Calculated properties

bare Cu(111), dimethylbis(methylcyclopentadienyl)hafnium adsorbed on a full inhibitor layer of butanethiol (bound by BuSH → C4H9S* + ½ H2; 6.1 per nm²), 1.48 nm² cell, gas at 10 Pa; transition-state theory on optB88-vdW//r2SCAN+rVV10 (remark: not checked against measurements; with estimated vibrations); lg θ_eq for molecular adsorption at 250 °C, with no reactions considered: -8.8
bare W(110), MoO2Br2 adsorbed on a full inhibitor layer of (dimethylamino)trimethylsilane (bound by SiMe3(NMe2) → SiC5H14N* + ½ H2; 2.0 per nm²), 1.48 nm² cell, gas at 10 Pa; transition-state theory on optB88-vdW//r2SCAN+rVV10 (remark: not checked against measurements; with estimated vibrations); lg θ_eq for molecular adsorption at 400 °C, with no reactions considered: 0.0
methylated amorphous SiO2 (a model of SiOCH), with 2.8 Si-CH3 and 1.4 OH per nm², Co(CO)3(NO) adsorbed on a full inhibitor layer of (dimethylamino)trimethylsilane (bound by SiMe3(NMe2) + H* → SiC3H9* + C2H7N; 0.7 per nm²), 1.45 nm² cell, gas at 10 Pa; transition-state theory on optB88-vdW//r2SCAN+rVV10 (remark: not checked against measurements; one patch of a glass that a learned potential made; the slab may have a lower form; with estimated vibrations); lg θ_eq for molecular adsorption at 250 °C, with no reactions considered: -6.6
TiN(111), with a full layer of O in the places of the next N, and H on one O in three, carrying the product of O-H* + Mo(NMe2)4 → O-Mo(NMe2)3* + HNMe2, H2 adsorbed, 10 Pa gas pressure, 0.93 nm² cell; transition-state theory on optB88-vdW//r2SCAN+rVV10 (remark: not checked against measurements; the precursor's own reaction is doubtful); lg θ_eq for molecular adsorption at 250 °C, with no reactions considered: -7.3
clean Ru(0001), tetrakis(dimethylamido)hafnium adsorbed on a full inhibitor layer of butylsilane (bound by SiH3(nBu) → SiC4H10* + H2; 6.3 per nm²), 10 Pa gas pressure, 1.57 nm² cell; transition-state theory on optB88-vdW//r2SCAN+rVV10 (remark: not checked against measurements; the reference layer relaxed to a lower form; with estimated vibrations); lg θ_eq for molecular adsorption at 250 °C, with no reactions considered: -7.7
a-HfO2 (6.7 OH/nm²), (cyclopentadienyl)trimethoxohafnium adsorbed on a full inhibitor layer of (dimethylamino)trimethylsilane (bound by SiMe3(NMe2) + H* → SiC3H9* + C2H7N; 2.5 per nm²), less one molecule per cell,, 10 Pa gas pressure, 1.19 nm² cell; transition-state theory on HSE06-D3(BJ)//r2SCAN+rVV10 (remark: not checked against measurements; one patch of a glass that a learned potential made; with estimated vibrations); lg θ_eq for molecular adsorption at 250 °C, with no reactions considered: -3.4
amorphous Si3N4 film surface with NH2 and NH site densities of 4.3 and 4.3 nm⁻², respectively, bis(ethylcyclopentadienyl)ruthenium adsorbed on a full inhibitor layer of 1,2-ethanedithiol (bound by ethanedithiol + NH2* → C2H5S2* + NH3; 3.4 per nm²), 10 Pa gas pressure, 1.16 nm² cell; transition-state theory on r2SCAN+rVV10 (remark: not checked against measurements; crowded by its periodic images; one patch of a glass that a learned potential made; the reference layer relaxed to a lower form; the slab has a lower form; with estimated vibrations); lg θ_eq for molecular adsorption at 250 °C, with no reactions considered: -7.8
a-Al2O3 (7.2 OH/nm²), trimethylindium adsorbed on a full inhibitor layer of aniline (bound by aniline + OH* → C6H6N* + H2O; 4.5 per nm²), 10 Pa gas pressure, 1.11 nm² cell; transition-state theory on ωB97M-V//r2SCAN+rVV10 (remark: not checked against measurements; one patch of a glass that a learned potential made; the slab has a lower form; with estimated vibrations); lg θ_eq for molecular adsorption at 250 °C, with no reactions considered: -7.9